First-principles data

GGA-PBEsol gives ThCr2Si2-type SrCo₂Si₂(1 0 5) (no spin) a surface energy γ of 1.5 J m⁻².
r2SCAN+rVV10 gives orthorhombic lithium bismuth sulfide Li₇BiS₂ (Pnma, orthorhombic) an energy relative to the most stable decomposition products of 19 meV/atom.
r2SCAN+rVV10 predicts that rhombohedral B₁₄As₃P₁₁ (R3m, rhombohedral) has a modulus of elasticity in shear of 165 GPa and a Young's modulus of elasticity of 372 GPa.
r²SCAN predicts that trigonal manganese rhodium antimonide Mn₂Rh₃Sb (P3̄m1, trigonal) has a ρ of 9.98 g/cm³, an energy relative to the most stable decomposition products of 13 meV/atom, an atomisation energy per atom of 4.74 eV atom⁻¹ and a DOS at E_F of 0.21 per eV per atom.
When MnO2 (pyrolusite, P42/mnm) is measured, the band gap is 0.25 eV. r2SCAN+U predicts that orthorhombic manganese oxide MnO₂ (Pnma, orthorhombic) has a calculated band-gap energy of 2.0 eV.
HSE gives NaGaOS (Cmc21) a calculated direct gap E_g^dir of 4.19 eV.
r2SCAN+U, scaled to measurement gives tetragonal barium magnesium fluoride Ba₂MgF₆ (I4/mmm, tetragonal) a Mn²⁺ luminescence energy from r2SCAN+U of 1.92 eV.
HSE predicts that monoclinic Cu₈Mo₃SO₁₉F (Pm, monoclinic) has a formation energy from the elements of -1.2 eV atom⁻¹.
r²SCAN gives monoclinic titanium oxide Ti₅O(3 1 1) (C2/c, monoclinic) a surface energy γ of 2.1 J m⁻².
r²SCAN gives KTlIn2Ta3WO12 (P-1) a formation energy from the elements of -2.4 eV atom⁻¹.
derived from a search for surface states (r2SCAN) predicts that tetragonal Al₄As₃P (I4̄2m, tetragonal) (remark: may differ on a face or cut of like energy) has a semilocal E_g(surface)/E_g(bulk) of 80 %.
r²SCAN gives monoclinic strontium yttrium zirconium nitride SrY₂Zr₆N₉ (C2/m, monoclinic) a surface energy of the most stable facet and termination of 0.98 J m⁻² and an electron work function for the energetically most favorable surface orientation and termination of 1.45 eV.
r²SCAN gives tetragonal BeZnSi₂As₄(1 1 0) (I4̄, tetragonal) a surface energy γ of 0.9 J m⁻².
r2SCAN+U gives tetragonal sodium calcium vanadium oxide Na₅Ca₄V₄O₁₇ (I4̄, tetragonal) a calculated band-gap energy of 1.9 eV.
GGA-PBEsol gives rhombohedral Ti₂PSe₂ (R3̄m, rhombohedral) a calculated band-gap energy of 0.0 eV.
r²SCAN gives cubic intermetallic ScRu₂Al (Fm3̄m, cubic) a ρ of 7.72 g/cm³, an energy relative to the most stable decomposition products of 35 meV/atom, an atomisation energy per atom of 5.65 eV atom⁻¹ and a DOS at E_F of 0.99 per eV per atom.
r²SCAN predicts that hexagonal intermetallic Mg₉Al (P6̄m2, hexagonal) has a net magnetization of 0.0 μB per atom.
r²SCAN predicts that the (100) surface of ScTa4Ge3 (I4/mcm) has a work function Φ of 3.8 eV.
r2SCAN+rVV10 predicts that rhombohedral Hf₉C₈O₂ (R3̄m, rhombohedral) has a formation energy from the elements of -1.5 eV atom⁻¹.
r2SCAN0 gives tetragonal Ba₃₁YO₃₁N (P4mm, tetragonal) a volume of 21 Å³ per atom.
r²SCAN gives Zr12As13 (P-3m1) a calculated band-gap energy of 0.0 eV.
HSE predicts that tetragonal K₂BaSiTe₄ (I4̄2m, tetragonal) has a calculated direct gap E_g^dir of 1.81 eV and a calculated band gap including spin-orbit coupling of 1.75 eV.
r²SCAN predicts that tetragonal intermetallic Tm₄RuPt₁₁ (P4/m, tetragonal) has an incompressibility of 197 GPa.
r²SCAN predicts that tetragonal yttrium bismuth nitride Y₃BiN₂ (I4/mmm, tetragonal) has a net magnetization of 0.0 μB per atom.
r²SCAN predicts that orthorhombic intermetallic Pt₃In₂ (Pnma, orthorhombic) has a formation energy from the elements of -0.6 eV atom⁻¹.
RPBE predicts that tetragonal terbium lead oxide Tb₂PbO(0 0 1) (P4/nmm, tetragonal) has a RPBE ΔE_ads(*N) of 0.09 eV.
r²SCAN predicts that orthorhombic palladium selenide Pd₁₇Se₂ (Amm2, orthorhombic) (remark: with most of the surface rearranged) has an area-weighted mean surface energy from the Wulff construction of 0.76 J m⁻², a percentage area of the main crystallographic form in the equilibrium habit of 56 %, a Wulff shape flatness of 3.12, an elongation of the equilibrium crystal habit of 1.03, a degree of sphericity of the equilibrium crystal habit of 0.75 and a formation energy ΔE_f for a 5 nm crystallite of 0.067 eV atom⁻¹.
HSE gives rhombohedral Sc₂(CN₂)₃ (R3̄c, rhombohedral) a calculated band-gap energy of 4.7 eV.
HSE predicts that triclinic Nb₄O₉(O₂) (P1, triclinic) has a calculated direct gap E_g^dir of 3.76 eV and a calculated band gap including spin-orbit coupling of 3.59 eV.
r²SCAN gives hexagonal Ti₃W₂C₄N (P6₃mc, hexagonal) an incompressibility of 323 GPa.
r2SCAN, against HSE06's band edges predicts that a H interstitial (Hᵢ) in rhombohedral Li₂Ca₂MgSn₂Te₆ (R3m, rhombohedral) has a defect donor level below the conduction band edge of 0.85 eV, an ionization energy of the deepest defect level, measured from the nearer band edge of 0.41 eV, an acceptor ionization energy ΔE_A from the valence band edge of 0.41 eV and a formation energy of H_i⁺ at the VBM of 1.27 eV.
r²SCAN predicts that Y3Pt5Se (Pmmn) has a net magnetization of 0.0 μB per atom.